{"formula": "C15 TiCo₂", "case": "substitutional Nb impurity at the Co site (Nb_Co), substitution level 1/16", "xc": "r²SCAN", "electronic density of states near the Fermi level (within about 0.4 eV) [states/eV per atom]": 1.298}
{"formula": "Ga8Al2N4As3P3", "sg": "Pm", "xc": "vdW-DF-C09", "electronic density of states near the Fermi level (within about 0.4 eV) [states/eV per atom]": 0.084}